Calculated properties

interfacial diffusion of Pd at the Cu(111)/TaN(0001) coincidence interface with N-terminated WC-type TaN, surface cell ratio 4:3, misorientation 30°, ε1 = -0.6% and ε2 = -0.6% in TaN by PBEsol (remark: the same calculation in r2SCAN missed its lab check; an idealized interface) => relative energy of substitutional Pd, referenced to the most stable Pd state there 0.00 eV, energy of the Pd–vacancy complex on Cu sites above the most stable Pd configuration there 0.49 eV